Simulation summary

LaZr35 (P-6m2, no. 187), dilute La impurity; DFT (PBEsol); dopant heat of solution ΔH_sol 0.64 eV; dopant ΔH_sol at saturation 0.64 eV; change in supercell volume induced by a single dopant atom 7.7 Å^3; Eb (solute–vacancy) 0.37 eV
Ge15SbTa48 (P1, no. 1), dilute Sb impurity; DFT (PBEsol); dopant heat of solution ΔH_sol 0.28 eV; dopant ΔH_sol at saturation 0.89 eV; change in supercell volume induced by a single dopant atom 7.2 Å^3; Eb (solute–vacancy) 0.76 eV
SrAg35 (P-6m2), dilute Sr solute; DFT (r2SCAN); dopant heat of solution ΔH_sol 0.18 eV; dopant ΔH_sol at saturation 1.26 eV; change in supercell volume induced by a single dopant atom 17.7 Å^3
N18Ta35W (Cm, no. 8), dilute W impurity; DFT (r2SCAN); dopant heat of solution ΔH_sol 1.04 eV; dopant ΔH_sol at saturation 1.04 eV; change in supercell volume induced by a single dopant atom -1.7 Å^3; Eb (solute–vacancy) 0.48 eV
C8ErMo15 (Cm, no. 8), dilute Er impurity; DFT (r2SCAN); dopant heat of solution ΔH_sol -0.01 eV; dopant ΔH_sol at saturation 1.22 eV; change in supercell volume induced by a single dopant atom 7.2 Å^3
B16IrRu7 (Pmm2, no. 25), dilute Ir impurity; DFT (r2SCAN); dopant heat of solution ΔH_sol -0.32 eV; dopant ΔH_sol at saturation 0.21 eV; change in supercell volume induced by a single dopant atom 1.2 Å^3; Eb (solute–vacancy) 0.54 eV
CaAg9Au17 (Imm2), dilute Ca solute; DFT (r2SCAN) (remark: with the Ca on Ag); dopant heat of solution ΔH_sol -1.77 eV; dopant ΔH_sol at saturation 0.70 eV; change in supercell volume induced by a single dopant atom 7.7 Å^3; Eb (solute–vacancy) 0.29 eV
Al7Cu24Te (Pm-3m, no. 221), dilute Te impurity; DFT (r2SCAN); dopant heat of solution ΔH_sol 1.53 eV; dopant ΔH_sol at saturation 2.06 eV; change in supercell volume induced by a single dopant atom 11.1 Å^3; Eb (solute–vacancy) 0.50 eV
Cu24Ge7Se (Imm2, no. 44), dilute Se impurity; DFT (PBEsol); dopant heat of solution ΔH_sol 0.52 eV; dopant ΔH_sol at saturation 0.95 eV; change in supercell volume induced by a single dopant atom 3.9 Å^3; Eb (solute–vacancy) 0.25 eV
IrMg35 (P-6m2, no. 187), dilute Ir impurity; DFT (r2SCAN); dopant heat of solution ΔH_sol -0.77 eV; dopant ΔH_sol at saturation 0.89 eV; change in supercell volume induced by a single dopant atom -29.8 Å^3
CaY7B16 (P6/mmm), dilute Ca solute; DFT (r2SCAN); dopant heat of solution ΔH_sol 1.34 eV; dopant ΔH_sol at saturation 1.34 eV; change in supercell volume induced by a single dopant atom 0.2 Å^3; Eb (solute–vacancy) 0.20 eV
Cu24Ge7Pb (Imm2, no. 44), dilute Pb impurity; DFT (r2SCAN); dopant heat of solution ΔH_sol 1.21 eV; dopant ΔH_sol at saturation 1.21 eV; change in supercell volume induced by a single dopant atom 10.9 Å^3; Eb (solute–vacancy) 0.28 eV
Mo15OsW16 (Immm, no. 71), dilute Os impurity; DFT (r2SCAN) (remark: with the Os on W); dopant heat of solution ΔH_sol 0.57 eV; dopant ΔH_sol at saturation 0.64 eV; change in supercell volume induced by a single dopant atom -1.7 Å^3; Eb (solute–vacancy) 0.47 eV
GdNb15C16 (Im-3m), dilute Gd solute; DFT (r2SCAN); dopant heat of solution ΔH_sol -0.07 eV; dopant ΔH_sol at saturation 0.95 eV; change in supercell volume induced by a single dopant atom 7.9 Å^3; Eb (solute–vacancy) 0.27 eV
C16Hf15W (Im-3m, no. 229), dilute W impurity; DFT (r2SCAN); dopant heat of solution ΔH_sol -0.14 eV; dopant ΔH_sol at saturation 0.22 eV; change in supercell volume induced by a single dopant atom -6.0 Å^3; Eb (solute–vacancy) 0.32 eV